Calculated properties

crystal & symmetry & system & method & remark & unpaired electrons (charge 0) & unpaired electrons (charge -1) & unpaired electrons (charge -2) \\
\hline
tungsten(IV) sulfide (WS2) & P-6m2 & antisite S on the W sublattice, 2h site at (1/3, 2/3, 0.32) & r2SCAN+rVV10 with HSE06 band edges & further charges may be stable & 0.00 & 1 & 0.00 \\